Q: What does HSE06 on r2SCAN geometries give for an O atom (bonded to 1 Ga and 2 Zn; to 1 In, 1 Ga and 2 Zn without the defect; 3.03 Å from the defect) at interstitial H (charge -1; as H on metal; nearest metals Zn at 1.7 Å, Zn at 1.7 Å, Ga at 2.2 Å, In at 2.8 Å and In at 3.0 Å) in InGaZnO4 with an amorphous structure (remark: such values missed their lab check; a learned potential made the glass; usually not the lowest form at this charge; the sign means little, as η is near 1)?
A: The C_Q (e²qQ/h) of ¹⁷O is 3.52 MHz.

Task: estimate the r2SCAN on HSE06 geometries result for the O_i–O_i pair in alpha-quartz silicon(IV) oxide (charge 0, spin 1, about C1 symmetry, nucleus: O with 2 Si at 1.61 to 1.62 Å, 3.2 Å from the atom with the most spin).
Answer: ¹⁷O quadrupole coupling constant -5.34 MHz and net spin within the atom's Voronoi cell 0.009 electrons

Q: What does r2SCAN+rVV10 give for the reaction O-[C4H12NSi]* + HfCp2Cl2 → O-Hf(C5H5)2Cl* + [C4H12NSi]Cl (HfCp2Cl2 = dichlorobis(cyclopentadienyl)hafnium) at a full inhibitor layer of bis(dimethylamino)dimethylsilane (bound by SiMe2(NMe2)2 + H* → SiC4H12N* + C2H7N; 1.7 per nm²) on amorphous HfO2 with 6.7 OH per nm² (1.19 nm² cell) (remark: not checked against measurements; from a constrained structure, not a true saddle; one patch of a glass that a learned potential made)?
A: The transition-state energy relative to the separated reactants is 3.15 eV and the activation energy from the adsorbed state is 3.82 eV.

Task: estimate the RPBE result for the (41-51) twin interface in Ru (hcp) (remark: the same calculation in r2SCAN missed its lab check).
Answer: grain-boundary energy, γ_GB 2.042 J/m^2